Computed values

Formula & Case & Functional & Remark & E_TS − E_IS, with the reactants adsorbed separately as the initial state [eV] \\
\hline
conversion of adsorbed MoCl4 and adsorbed SiI3 into adsorbed MoCl3 and adsorbed SiClI3 on Si-terminated tetragonal MoSi2(112) & - & rev-vdW-DF2 & this method missed its lab check; the surface itself rearranges; further bonds break past the saddle & 0.39 \\
the reaction CH2CHCHCO* + O* → CHCHCHCO* + OH* on Rh(111) & - & RPBE//rev-vdW-DF2 & - & 1.71 \\
reaction HCl* + O* → OH* + Cl* on Ni/Si-terminated NiSi(010) (axes b < a < c) & - & optB88-vdW//rev-vdW-DF2 & the same calculation in rev-vdW-DF2 missed its lab check; the top lies below the separated reactants or products & -0.01 \\
surface reaction NH2(ads) + O(ads) → NH(ads) + OH(ads) on Al/Co-terminated CoAl(110) & - & rev-vdW-DF2 & this method missed its lab check; a lower minimum lies just before the saddle & 0.87 \\
reaction Ru(acac)* + O* → Ru* + CH3C(O)2CHC(CH3)O* on Ru(0001) & acac: acetylacetonate & optB88-vdW//rev-vdW-DF2 & the same calculation in rev-vdW-DF2 missed its lab check; the saddle is only one stage's, and another may be higher; DFT didn't follow the whole path & 1.77 \\
reaction of adsorbed SiF with adsorbed H to give adsorbed HF and adsorbed Si on the Si-terminated (110) surface of Mo5Si3 & - & r2SCAN+rVV10//rev-vdW-DF2 & the same calculation in rev-vdW-DF2 missed its lab check & 2.73 \\
surface reaction H2O(ads) + O(ads) → 2 OH(ads) on Co/Si-terminated CoSi2(110) & - & rev-vdW-DF2 & this method missed its lab check & 0.11 \\
conversion of adsorbed Ir(CH2CHCH2)3 and adsorbed oxygen into adsorbed Ir(CH2CHCH2)2(CH2CCH2) and adsorbed OH on Ir(211) & - & rev-vdW-DF2 & this method missed its lab check; a much lower path may exist & 2.53 \\
reaction Al(CH3)3* + IrF6* → Al(CH3)3F* + IrF5* on the Al/Ir-terminated IrAl(110) surface & - & optB88-vdW//rev-vdW-DF2 & the same calculation in rev-vdW-DF2 missed its lab check; a bond is so stretched that an adsorbate may be little more than its pieces; the surface itself rearranges; the barrier may be far too high, as the path may not begin at the reactant's lowest pose; only an estimate, as no saddle converged & 1.00 \\
reaction TiBr4* + Si* → TiBr3* + SiBr* on Si-terminated TiSi(210) (axes b < c < a) & - & RPBE//rev-vdW-DF2 & - & 0.41 \\
the reaction CCHCHC* + O* → CCHCC* + OH* on W(110) & - & r2SCAN+rVV10//rev-vdW-DF2 & the same calculation in rev-vdW-DF2 missed its lab check & 2.50 \\
the reaction Si3H8* + F* → SiH3SiH2SiH2* + HF* on Si-terminated TaSi2(10-12) & - & rev-vdW-DF2 & this method missed its lab check; a lower path, on which other bonds change too, may exist; only an estimate, as no saddle converged & 1.85 \\
surface reaction Ni(CH2CHCH2)2(ads) + H(ads) → Ni(CH2CHCH2)(ads) + CH3CHCH2(ads) on Al/Ni-terminated NiAl(110) & - & r2SCAN+rVV10//rev-vdW-DF2 & the same calculation in rev-vdW-DF2 missed its lab check & 0.76 \\
reaction SiN(CH3)2* + H* → HN(CH3)2* + Si* on Ru/Si-terminated CsCl-type RuSi(110) & - & rev-vdW-DF2 & this method missed its lab check; the saddle is only one stage's, and another may be higher; DFT didn't follow the whole path & 1.70 \\
reaction MoO2(acac)2* + H* → MoO2(acac)* + Hacac* on Mo(110) & Hacac: acetylacetone (enol), acac: acetylacetonate & rev-vdW-DF2 & this method missed its lab check; the saddle is only one stage's, and another may be higher; DFT didn't follow the whole path & 1.73 \\
surface reaction Si2H6(ads) + F(ads) → SiH3SiH2(ads) + HF(ads) on Si-terminated IrSi(011) (lattice parameters b < a < c) & - & rev-vdW-DF2 & this method missed its lab check; the path may rise further; only an estimate, as no saddle converged & 0.32 \\